Computed values

## InGaZnO4 (amorphous, quench rate = 270 K/ps), Zn atom (bonded to 4 O; 3.73 Å from the defect) at an O vacancy holding one H (charge +1; as H on metal; the missing O was bonded to 2 In and 2 Ga; nearest metals Ga at 1.9 Å, In at 2.2 Å, Ga at 2.6 Å, In at 2.8 Å and In at 3.5 Å)
HSE06 on r²SCAN geometries results
remark: such values missed their lab check; a learned potential made the glass; the sign means little, as η is near 1
nuclear quadrupole coupling constant C_Q of ⁶⁷Zn: -13.5 MHz